Computed values

According to r²SCAN+rVV10 with HSE06 band edges, cubic Mg2Ge(111) covered by orthorhombic BeSiN2(010) has a valence band discontinuity ΔEv (positive if higher in BeSiN2) of -2.96 eV and a conduction band discontinuity ΔEc (positive if higher in BeSiN2) of 3.12 eV.
According to r²SCAN+rVV10 with HSE06 band edges, the 2D heterostructure ZrSe2/MoxW1−xSe2 (x = 0.75) (remark: this method failed a lab check: barrier for holes) has a valence band discontinuity ΔEv (positive if higher in Mo0.75W0.25Se2) of 0.430 eV.
At the r²SCAN+rVV10 level, Fm-3m Co2MnSi(110) on P-421m AgYTe2(100) shows a shortest nearest-neighbour distance across the interface of 2.55 Å and an interfacial dipole of -0.76 eV.
At the r²SCAN+rVV10 with HSE06 band edges level, bixbyite Dy2O3(110) covered by monoclinic Cu2SiSe3(010) (remark: 4f levels left out) shows a valence band discontinuity ΔEv (positive if higher in Cu2SiSe3) of 3.31 eV and a conduction band discontinuity ΔEc (positive if higher in Cu2SiSe3) of -0.77 eV.
According to r²SCAN+rVV10, monoclinic BaBiO3(010) deposited on orthorhombic RuSb2(110) has a work of separation W_sep of 1.66 J m⁻², a shortest nearest-neighbour distance across the interface of 1.92 Å and an interfacial dipole of 0.38 eV.
According to r²SCAN, Os on InAlAs2(110) has an interface energy of 1.54 J m⁻².
At the HSE06 with spin–orbit coupling level, In0.8125Al0.1875As0.5P0.5/In0.9375Ga0.0625P on InP(001) shows a conduction band discontinuity ΔEc (positive if higher in In0.9375Ga0.0625P) of -0.025 eV, a valence band discontinuity ΔEv (positive if higher in In0.8125Al0.1875As0.5P0.5) of 0.144 eV, a theoretical band gap Eg of In0.8125Al0.1875As0.5P0.5 of 1.245 eV and a theoretical band gap Eg of In0.9375Ga0.0625P of 1.365 eV.
At the r²SCAN+rVV10 level, trigonal PtSe2(0001) deposited on hexagonal V2AlC(0001) shows a work of separation W_sep of 2.60 J m⁻², a shortest nearest-neighbour distance across the interface of 2.37 Å and a work function difference (PtSe2 minus V2AlC) of 0.09 eV.
According to r²SCAN with HSE06 band edges, the largely disordered La3Y/ZrO2 interface, with 7 O/nm² at the interface (remark: a learned potential made the glass; doubtful) has a p-SBH of 4.392 eV.
At the a dielectric-dependent hybrid with spin–orbit coupling level, SrTiO3/LaAlO3 on LaAlO3(001) (remark: this method failed a lab check: barrier for electrons) shows a conduction band discontinuity ΔEc (positive if higher in LaAlO3) of 1.863 eV.
At the r²SCAN+rVV10 level, Fd-3m LaPt2(111) on I4/mcm Pt3Ge(101) shows a work of separation W_sep of 3.65 J m⁻², a shortest nearest-neighbour distance across the interface of 2.60 Å and a work function difference (LaPt2 minus Pt3Ge) of -1.96 eV.
According to r²SCAN, Sb replacing Si at the interface between Si(001) and SiO2, dimer interface model (areal density 1.69 × 10¹⁴ cm⁻²) (remark: a nearly equal site gives another shift; includes band bending; an idealized interface; this method failed its lab check) has an upward shift of the SiO2 band edges relative to silicon caused by the dopant of -0.62 eV.
At the r²SCAN+rVV10 level, hexagonal Tb(0001) deposited on δ-TaNi3(001) shows a work of separation W_sep of 3.81 J m⁻², a shortest nearest-neighbour distance across the interface of 2.48 Å and a work function difference (Tb minus TaNi3) of -1.66 eV.
According to r²SCAN+rVV10, cubic Fe3O4(100) deposited on monoclinic Al2O3(100) (remark: this method failed a lab check: work of separation) has a work of separation W_sep of 1.82 J m⁻².
At the r²SCAN+rVV10 with HSE06 band edges level, tetragonal SnO2(100) covered by wurtzite-derived Zn2PN3(100) shows a valence band discontinuity ΔEv (positive if higher in Zn2PN3) of 2.48 eV and a conduction band discontinuity ΔEc (positive if higher in Zn2PN3) of 3.84 eV.
At the r²SCAN+rVV10 with HSE06 band edges level, Bi2Se3 monolayer supported on As(0001) (remark: this method failed a lab check: a barrier's change between two contacts, against spectra) shows a p-SBH of 1.628 eV.